DFT results

HSE06 hybrid DFT predicts that a defect pair of F in an interstitial position and O replacing C in 4H-carborundum (P63mc) (4H polytype, charge 0, spin 1/2, on the quasi-cubic site of C, about Cs symmetry, nucleus: Si with 3 C at 1.84 to 1.85 Å and 1 F at 1.98 Å, with the most spin) (remark: the isotropic part lacks core polarization) has a smallest-magnitude principal value of the ²⁹Si hyperfine tensor of -35.2 MHz, a ²⁹Si principal hyperfine coupling constant (intermediate in magnitude) of -35.6 MHz and a ²⁹Si HF tensor principal value A_ii (largest in magnitude) of -168 MHz. HSE06 hybrid DFT predicts that Hf replacing Si in beta-trisilicon tetranitride (charge -1, spin 1/2, about Cs symmetry, nucleus: Si with 4 N at 1.67 to 1.74 Å, 3.24 Å from the atom with the most spin) (remark: the isotropic part lacks core polarization) has a smallest-magnitude principal value of the ²⁹Si hyperfine tensor of -12.7 MHz, a ²⁹Si principal hyperfine coupling constant (intermediate in magnitude) of -12.8 MHz and a ²⁹Si HF tensor principal value A_ii (largest in magnitude) of -15.8 MHz.